Calculated properties

Q: What does DFT-r2SCAN give for hexagonal TaHfB4 (P6/mmm)?
A: The volume is 9.5 Å³/atom.